Al3In3P3Sb2As in Pmm2 was studied in PBE+D4, where its theoretical VBM–CBM gap equals 0.0 eV.
Experimentally, BAs (zincblende, F-43m) has a band gap of 1.82 eV. Within r2SCAN+D3(BJ), wurtzite BAs in P63mc is found to have a theoretical VBM–CBM gap of 1.3 eV.
Al4HfBa in F-43m (+2% biaxial strain in the (111) plane) was studied in LAK, where its theoretical VBM–CBM gap equals 0.0 eV.
Within PBE0@PBE, ZrHfSr2O6 in Pmm2 (at 3 GPa) is found to have a theoretical VBM–CBM gap of 6.2 eV.
Within DFT-PBE, Ca2Pd3Ge in R-3m is found to have a theoretical VBM–CBM gap of 0.0 eV.
MgP2W2O10 in P1 was studied in DFT (r2SCAN), where its theoretical VBM–CBM gap equals 0.0 eV.
TiPtS2Se2 in P2/m was studied in hybrid DFT (HSE06) (remark: doubtful: the step to a band edge, which was taken from another method's bands, may not hold here), where its theoretical VBM–CBM gap equals 0.7 eV.
Within HSE06@PBE, hydrogen fluoride in Cmc21 is found to have a theoretical VBM–CBM gap of 10.3 eV.
ordered In0.75Al0.25N in P3m1 was studied in GW (G0W0 from PBE), where its theoretical VBM–CBM gap equals 0.7 eV.
Within SCAN, SnGe4SeTe4 in Cm is found to have a theoretical VBM–CBM gap of 0.5 eV.
Within DFT-PBEsol, ZnCd5S6 in P3m1 (+1% biaxial strain in the (0001) plane, other dimensions held) is found to have a theoretical VBM–CBM gap of 1.1 eV.
Mo3WS2Se6 in P3m1 was studied in HSEsol, where its theoretical VBM–CBM gap equals 0.9 eV.